Simulation summary

Mn2SbPSe6, free-standing 2D crystal / hybrid DFT (HSE06) (remark: doubtful) / electron work function: 5.64 eV
Bi3Se4, sheet / DFT-PBE / electron work function: 4.59 eV
BiNbSe4, sheet, +0.75% uniaxial strain in its plane, at right angles to a shortest lattice vector / DFT-PBEsol / electron work function: 5.54 eV
NbWS2Se2, sheet / DFT-PBE (remark: doubtful) / electron work function: 5.77 eV
SnSTe, free-standing 2D crystal / DFT-PBE (remark: doubtful) / electron work function: 5.52 eV
NbTe2, free-standing 2D crystal / DFT-PBE / electron work function: 5.03 eV
NbO2, free-standing 2D crystal / DFT (LDA) / electron work function: 7.33 eV
CoSBr, sheet / DFT (LDA) / electron work function: 5.71 eV